{"compound": "cyclo[CH2CH2CH2CH2CH2CH2]* on N/Ti-terminated TiN(100)", "method": "rev-vdW-DF2", "remark": "this method missed its lab check on binding energies", "G_ads (harmonic), 10 Pa, 200 °C [eV]": 0.63, "G_ads (harmonic), 10 Pa, 300 °C [eV]": 0.85, "G_ads (harmonic), 10 Pa, 400 °C [eV]": 1.06}
{"compound": "Si4O5N2/Si(001) stack", "system": "O vacancy (charge 0; 2.7 Å into the amorphous Si4O5N2 from the interface; nearest its centre are Si at 1.3 Å, Si at 1.4 Å and O at 2.4 Å) in a stack", "method": "PBEsol on HSE06 geometries", "remark": "atoms' shifts narrowly missed their lab check; one small model of the interface", "defect-induced Si 2p BE shift in the initial-state approximation (one atom, 3.8 Å from the defect center) [eV]": 0.09, "defect-induced Si 2p BE shift in the initial-state approximation (one atom, 3.9 Å from the defect center) [eV]": 0.04}
{"compound": "a-C:H (36 at.% H, C96H54)", "system": "one NH3 molecule, at one cell's bottleneck, in a ring of 27 C atoms, centred 1.45 Å from the nearest atom of the undisturbed glass, closest contact H to H 1.68 Å, at the transition state", "method": "r²SCAN+rVV10", "remark": "the glass is a bond-switching model; for the intact gas, which may also react with the glass", "net Bader charge on the molecule [e]": 0.01, "maximum bond length in the molecule [Å]": 1.015, "largest atomic displacement u_max (glass atoms only) [Å]": 0.97, "glass strain energy [eV]": 0.83}
{"compound": "an O vacancy near the interface of amorphous HfO2 on amorphous Al2O3", "system": "0.3 Å into the amorphous Al2O3 from interface 2, at a site bonded to 1 Al + 2 Hf", "method": "HSE", "remark": "one site in one model; one charge is only metastable; the glass itself may hold the carrier; the defect moves or rebonds away from this site; not converged with the cell's size; a lower structure may be missing; this method missed its lab check", "thermodynamic charge-state transition energy (+2/+1) measured from the valence band top of amorphous HfO2 [eV]": 6.23, "thermodynamic transition level (+2/+1), energy below the conduction band minimum of amorphous HfO2 [eV]": -0.68, "thermodynamic charge-state transition energy (+2/+1) measured from the valence band top of amorphous Al2O3 [eV]": 6.00, "thermodynamic transition level (+2/+1), energy below the conduction band minimum of amorphous Al2O3 [eV]": -0.56}
{"compound": "AlN", "system": "substitutional platinum on the aluminum site (Pt_Al), at the chemical-potential limit giving the lowest formation energy, Δμ(Pt) = -0.25 eV, Δμ(Al) = -2.23 eV (elemental references)", "method": "r²SCAN with HSE06 band edges", "remark": "not checked against measurements", "ΔEf(q = +2) with the Fermi energy at the VBM [eV]": 3.19, "ΔEf(q = +1) with the Fermi energy at the VBM [eV]": 4.04, "ΔEf(q = 0) with the Fermi energy at the VBM [eV]": 5.85, "ΔEf(q = -1) with the Fermi energy at the VBM [eV]": 8.87, "ΔEf(q = -2) with the Fermi energy at the VBM [eV]": 12.59, "energy of defect formation with the Fermi level at the gap centre [eV]": 5.85}
{"compound": "single gas-phase pair of neutral Mn and Ni atoms", "system": "lowest electronic state found, unrestricted calculation", "method": "scalar-relativistic MP2", "remark": "unlike r2SCAN's", "number of excess majority-spin electrons at a distance of 1.2 Å": 1, "number of excess majority-spin electrons at a distance of 1.3 Å": 1, "number of excess majority-spin electrons at a distance of 2 Å": 7}
{"compound": "gaseous Mo(tBu)Cl5", "system": "name: (tert-butyl)pentachloromolybdenum", "method": "binary-encounter-Bethe (BEB) theory on Hartree-Fock orbitals with an ωB97M-V threshold", "remark": "not checked against measurements; Hartree-Fock's electronic state may differ from DFT's", "maximum total EI cross section [Å²]": 29.3, "electron energy at which the ionization cross section peaks [eV]": 74}
{"compound": "Mo(110) (clean surface)", "system": "surface Mo atom (bonded to 10 Mo, and to Ti of the adsorbate; level with the adsorbate-free surface's top heavy atom; one of 2 alike) beside the adsorbed product of the step TiCl2* → TiCl* + Cl* (earlier: TiCl4 dissociates at its bond to Cl, then the fragment gives Cl to the face), θ = 0.89 nm⁻²", "method": "RPBE ΔSCF on r²SCAN+rVV10 geometries", "remark": "its lab check passed, but had no case like this; the product may have lower forms", "Mo 3d5/2 binding energy (referenced to the Fermi level, calibrated to one measured line) [eV]": 227.50, "Mo 3d5/2 BE shift from the substrate signal [eV]": -0.39}
{"compound": "gaseous GeF2Cl⁺", "system": "singlet, cation of: chlorodifluorogermyl radical", "method": "ωB97X-D3(BJ)", "distance from central Ge to ligand F [Å]": 1.660, "interatomic distance d(Ge-Cl) [Å]": 2.014, "Cl–Ge–F valence angle [degrees]": 123, "∠F–Ge–F [degrees]": 114}
{"compound": "gaseous NiCl2(NHMe2)⁺", "system": "quartet, in loosely held pieces, cation of: dichloro(dimethylamine)nickel", "method": "r²SCAN-D4//ωB97X-D3(BJ)", "remark": "a ground state's spin is unsure", "electronic energy difference E(doublet) − E(quartet) [eV]": -0.59}
{"compound": "amorphous Ga2O3", "system": "Ga atom (bonded to 5 O; 3.89 Å from the defect) at an O vacancy holding one H (charge +1; as H on metal; the missing O was bonded to 3 Ga; nearest metals Ga at 1.8 Å, Ga at 1.8 Å, Ga at 2.6 Å, Ga at 3.1 Å and Ga at 3.4 Å)", "method": "r²SCAN", "remark": "not checked against measurements; a learned potential made the glass; without the cell's charged background, about 0.2 eV higher per unit of positive charge; with the core hole its sign may differ", "initial-state Ga 1s core-level shift (CLS) from the mean Ga binding energy in the defect-free film [eV]": 0.04, "ΔEB(Ga 1s, initial state) with respect to the same site in the defect-free cell [eV]": 0.14}
{"compound": "one K atom on substrate-free graphene with a hexagonal six-atom vacancy whose 6 undercoordinated edge atoms are exchanged for O", "system": "at the relaxed adatom position", "method": "r²SCAN+rVV10", "remark": "this method missed its lab check", "absolute out-of-plane displacement from the sheet mid-plane [Å]": 0.01}
{"compound": "InNiY", "space_group": "P-62m", "system": "crystal structure from r2SCAN", "method": "LAK + Boltzmann transport with a constant mean free path", "remark": "not checked against measurements", "orbital magnetoresistance with the field perpendicular to the current (three-axis average, field × mean free path = 100 T nm) [%]": 2.4, "orbital magnetoresistance with the field perpendicular to the current (three-axis average, field × mean free path = 1000 T nm) [%]": 48, "longitudinal orbital MR (three-axis average, field × mean free path = 100 T nm) [%]": 1.2, "longitudinal orbital MR (three-axis average, field × mean free path = 1000 T nm) [%]": 19}
{"compound": "tetragonal P42/nmc HfO2 with In and Ta substituting 3.12% and 3.12% of the cations, respectively", "system": "0 GPa, Hf30InTaO64 quasirandom supercell, single configuration", "method": "r²SCAN+rVV10", "cell volume normalised by the number of cation sites [Å^3]": 33.09}
{"compound": "Pca21-phase ZrO2 doped with 6.25% La and 3.12% Ti (cation-site basis) and containing 1.56% compensating O vacancies (O-site basis)", "system": "stress-free cell, one SQS of composition Zr29La2TiO63, uniform +P to -P reversal, polar ↔ spacer layers", "method": "r²SCAN+rVV10", "remark": "not checked against measurements", "barrier height for polarization switching [meV per formula unit]": 24.1, "ΔE(reversed − initial), same dopant site occupancy [meV per formula unit]": -0.6, "Ps along c (ΔP/2) [μC cm⁻²]": 47.0}
{"compound": "decomposition of surface-bound CHOH to surface-bound CH and OH on aluminum-terminated RuAl(100)", "method": "rev-vdW-DF2", "remark": "this method missed its lab check", "forward barrier Ea,fwd, referenced to the adsorbed reactant [eV]": 0.04}